First-principles data

bare monoclinic ZrO2(-111), O atom (bonded to H and C, and to Zr of the surface; donating an H bond to O) of intact adsorbed MeOH, coverage 0.75 per nm²
functional: r2SCAN ΔSCF on r2SCAN+rVV10 geometries
remark: its lab check passed, but had no case like this
O 1s core ionization energy (relative to the vacuum level of the surface with no adsorbate, calibrated using one experimental peak): 537.79 eV
O 1s core-level shift with respect to the substrate line: 2.64 eV
initial-state component of the O 1s binding energy shift with respect to the substrate line: 1.19 eV
final-state (screening) contribution to the O 1s binding energy shift from the substrate line: 1.45 eV

amorphous Al2O3 surface with F at an areal density of 7.2 atoms/nm², O atom (bonded to C) of intact adsorbed CO, adsorption density 0.90 nm⁻²
functional: r2SCAN ΔSCF on r2SCAN+rVV10 geometries
remark: its lab check passed, but had no case like this; one small patch, and a learned potential made the glass; the surface is metastable, as it has a lower form; less sure, as electrons probably drifted into a level that the hole pulls down
O 1s core ionization energy (relative to the vacuum level of the surface with no adsorbate, calibrated using one experimental peak): 542.79 eV
O 1s core-level shift with respect to the substrate line: 5.07 eV
final-state (screening) contribution to the O 1s binding energy shift from the substrate line: 1.01 eV

hydrogen-terminated silicon (111) with one hydrogen atom on each outermost silicon atom, O atom (in C5H3F6O2; bonded to H and C; donating an H bond to O) of reacted hexafluoroacetylacetone (enol) (turned into C5H3F6O2 (with H from the slab, on Si)), adsorption density 0.87 nm⁻²
functional: r2SCAN ΔSCF on r2SCAN+rVV10 geometries
remark: its lab check passed, but had no case like this; other products may be lower
O 1s core ionization energy (relative to the vacuum level of the surface with no adsorbate, calibrated using one experimental peak): 538.21 eV

α-cristobalite SiO2(101) with 4.9 single silanols per nm², O atom (in C3H7O2Si; bonded to C and Si) of the adsorbed product of the step O-SiMe2(NMe2)* + HCOOH → O-SiMe2(O2CH)* + HNMe2 (earlier: SiMe2(NMe2)2 binds at O-H and loses NMe2 as HNMe2), coverage 0.61 per nm²
functional: r2SCAN ΔSCF on r2SCAN+rVV10 geometries
remark: its lab check passed, but had no case like this; the product may have lower forms
O 1s core ionization energy (relative to the vacuum level of the surface with no adsorbate, calibrated using one experimental peak): 539.57 eV
O 1s core-level shift with respect to the substrate line: 1.59 eV
initial-state component of the O 1s binding energy shift with respect to the substrate line: 1.44 eV
final-state (screening) contribution to the O 1s binding energy shift from the substrate line: 0.15 eV

hydroxyl-covered MgO(111) bearing 13.1 bridge-bonded OH per nm², surface O atom (bonded to 2 H and 3 Mg; donating an H bond to Cl, donating 2 H bonds to O; 0.2 Å above the adsorbate-free surface's top heavy atom) beside reacted HCl (split into Cl (with no bond to the surface) and H (on O)), adsorption density 1.09 nm⁻²
functional: HSE06 ΔSCF on r2SCAN+rVV10 geometries
remark: its lab check passed, but had no case like this; other products may be lower
O 1s core ionization energy (relative to the vacuum level of the surface with no adsorbate, calibrated using one experimental peak): 535.96 eV
O 1s core-level shift with respect to the substrate line: 3.88 eV

InGaZnO4 (amorphous, 6.9 surface OH per nm²), surface O atom (bonded to H, Zn and Ga; donating an H bond to F; 0.5 Å below the adsorbate-free surface's top heavy atom) beside reacted HF (split into F (on Ga) and H (on O)), adsorption density 0.86 nm⁻²
functional: r2SCAN ΔSCF on r2SCAN+rVV10 geometries
remark: its lab check passed, but had no case like this; one small patch, and a learned potential made the glass; the surface is metastable, as it has a lower form; other products may be lower
O 1s core ionization energy (relative to the vacuum level of the surface with no adsorbate, calibrated using one experimental peak): 536.49 eV
O 1s core-level shift with respect to the substrate line: 1.94 eV
initial-state component of the O 1s binding energy shift with respect to the substrate line: 0.58 eV
final-state (screening) contribution to the O 1s binding energy shift from the substrate line: 1.36 eV

hydroxylated monoclinic HfO2(-111), with 2.3 terminal OH and 2.3 bridging OH per nm², surface O atom (bonded to Hf, and to Hf of the adsorbate; accepting an H bond from O; level with the adsorbate-free surface's top heavy atom) beside the adsorbed product of the step O-Hf(NEtMe)3* → O-HfH(NEtMe)2* + MeN=CHMe (earlier: Hf(NEtMe)4 binds at O-H and loses NEtMe as HNEtMe), coverage 0.76 per nm²
functional: HSE06 ΔSCF on r2SCAN+rVV10 geometries
remark: its lab check passed, but had no case like this; the product may have lower forms
O 1s core ionization energy (relative to the vacuum level of the surface with no adsorbate, calibrated using one experimental peak): 535.09 eV
O 1s core-level shift with respect to the substrate line: -0.10 eV

adsorbate-free cubic-phase TaN(100) with structural distortion, O atom (bonded to 2 Ta of the surface; one of 2 alike) of reacted O3 (split into 3 × O (on Ta)), adsorption density 0.65 nm⁻²
functional: RPBE ΔSCF on r2SCAN+rVV10 geometries
remark: its lab check passed, but had no case like this; the thin slab distorts; the surface is metastable, as it has a lower form; the slab is probably too thin, so it may be 0.4 eV off; other products may be lower
BE(O 1s) relative to the Fermi edge with single-line experimental calibration: 530.13 eV

clean Mo(110) surface, O atom (bonded to H and C, and to Mo of the surface) of intact adsorbed tBuCOOH, adsorption density 0.89 nm⁻²
functional: PBEsol ΔSCF on r2SCAN+rVV10 geometries
remark: its lab check passed, but had no case like this
BE(O 1s) relative to the Fermi edge with single-line experimental calibration: 533.48 eV

bare Pt(111), O atom (in CO; bonded to C) of the adsorbed product of the step Ru(dmbd)(CO)3 → Ru(dmbd)(CO)2* + CO* (dmbd = 2,3-dimethylbutadiene), coverage 0.94 per nm²
functional: r2SCAN ΔSCF on r2SCAN+rVV10 geometries
remark: its lab check passed, but had no case like this; the program warned about the relaxation's electronic state; the product may have lower forms
BE(O 1s) relative to the Fermi edge with single-line experimental calibration: 530.39 eV

bare Ru(0001), O atom (bonded to Ru, and to 2 Ru of the surface; one of 2 alike) of intact adsorbed RuO4, coverage 0.99 per nm²
functional: PBEsol ΔSCF on r2SCAN+rVV10 geometries
remark: its lab check passed, but had no case like this; partly dissociated, with a bond stretched by over 18%; at best metastable, as a reacted form is lower
BE(O 1s) relative to the Fermi edge with single-line experimental calibration: 529.98 eV

bare (110) face of NiAl, O atom (bonded to 2 Al and Ni of the surface) of adsorbed atomic O, adsorption density 1.08 nm⁻²
functional: PBEsol ΔSCF on r2SCAN+rVV10 geometries
remark: its lab check passed, but had no case like this
BE(O 1s) relative to the Fermi edge with single-line experimental calibration: 529.93 eV

clean W(110) surface, O atom (in OH; bonded to H, and to 3 W of the surface; one of 2 alike) of reacted H2O2 (split into 2 × OH (on W)), adsorption density 0.88 nm⁻²
functional: RPBE ΔSCF on r2SCAN+rVV10 geometries
remark: its lab check passed, but had no case like this; other products may be lower
BE(O 1s) relative to the Fermi edge with single-line experimental calibration: 532.70 eV

hydroxylated bixbyite In2O3(111), with 3.4 bridging OH per nm², surface O atom (bonded to H and 3 In; 0.3 Å below the surface's top heavy atom; one of 3 alike)
functional: r2SCAN ΔSCF on r2SCAN+rVV10 geometries
O 1s core-electron binding energy (CEBE) relative to vacuum after calibration to a single measured line: 536.43 eV
O 1s core-level shift with respect to the substrate line: 2.56 eV
initial-state component of the O 1s binding energy shift with respect to the substrate line: 1.47 eV
final-state (screening) contribution to the O 1s binding energy shift from the substrate line: 1.09 eV

monoclinic HfO2(010) between TiN(001) electrodes with 3.7 more O per nm², O atom (bonded to 4 Hf at 2.12 to 2.33 Å; 2.5 Å from the defect's centre; 4.3 Å into the monoclinic HfO2(010) from the electrode's outer plane) at an O vacancy (2.0 Å into the monoclinic HfO2(010) from the electrode's outer plane) in a stack
functional: r2SCAN ΔSCF
remark: atoms' shifts narrowly missed their lab check; one small model of the interface; a lower structure may be missing; the oxide's binding energies are probably too high
O 1s XPS peak position in binding energy (EF = 0, calibrated to one measured peak): 531.06 eV

bare Cu(111), O atom (in C5CrO5; bonded to C; one of 5 alike) of reacted Cr(CO)6 (split into C5CrO5 (on Cu) and CO (on Cu)), coverage 1.14 per nm²
functional: RPBE ΔSCF on r2SCAN+rVV10 geometries
remark: its lab check passed, but had no case like this; other products may be lower
BE(O 1s) relative to the Fermi edge with single-line experimental calibration: 532.14 eV

sandwich of non-crystalline SiO2 between tungsten (110) slabs enriched in oxygen by 1.8 atoms per nm², O atom (bonded to 2 Si at 1.62 to 1.63 Å with an angle of 133°; 3.2 Å into the amorphous SiO2 from the electrode's outer plane) in a stack
functional: r2SCAN ΔSCF
remark: atoms' shifts narrowly missed their lab check; one small model of the interface; the stack has a lower, rebuilt form; the oxide's binding energies are probably too high
O 1s XPS peak position in binding energy (EF = 0, calibrated to one measured peak): 532.33 eV

ZnO(0001) (wurtzite, hydroxylated, 5.6 bridging OH/nm²), surface O atom (bonded to 2 H and Zn; donating an H bond to O, donating an H bond to S; 0.6 Å above the adsorbate-free surface's top heavy atom) beside reacted H2S (split into SH (on Zn) and H (on O)), adsorption density 0.92 nm⁻²
functional: r2SCAN ΔSCF on r2SCAN+rVV10 geometries
remark: its lab check passed, but had no case like this; the slab has an unscreened polarization field; the slab's own field lowers the top's lines by roughly 0.2 eV against the substrate's; other products may be lower
O 1s core ionization energy (relative to the vacuum level of the surface with no adsorbate, calibrated using one experimental peak): 535.97 eV
O 1s core-level shift with respect to the substrate line: 2.70 eV
initial-state component of the O 1s binding energy shift with respect to the substrate line: 1.05 eV

pristine (010) facet of Pnma NiSi (smallest lattice constant b), O atom (bonded to C; O-C 1.14 Å; one of 2 alike) of intact adsorbed Co(CO)3(NO), adsorption density 0.89 nm⁻²
functional: PBEsol ΔSCF on r2SCAN+rVV10 geometries
remark: its lab check passed, but had no case like this; the thin slab distorts; the surface is metastable, as it has a lower form; partly dissociated, with a bond stretched by over 18%; a bond of the surface opens
BE(O 1s) relative to the Fermi edge with single-line experimental calibration: 532.74 eV

monoclinic HfO2(010) between Mo(110) electrodes, O atom (bonded to 4 Hf at 2.08 to 2.17 Å; 4.1 Å into the monoclinic HfO2(010) from the electrode's outer plane) in a stack
functional: LAK ΔSCF on r2SCAN geometries
remark: atoms' shifts narrowly missed their lab check; one small model of the interface; the oxide's binding energies are probably too high
O 1s XPS peak position in binding energy (EF = 0, calibrated to one measured peak): 531.43 eV